{"compound": "RbLiPbF6", "space_group": "P-31c", "method": "r2SCAN+rVV10", "formation energy [eV per atom]": -2.63}
{"compound": "Hf3Sn", "space_group": "I4/mmm", "method": "r2SCAN meta-GGA", "magnetic moment per atom [Bohr magnetons per atom]": 0.00}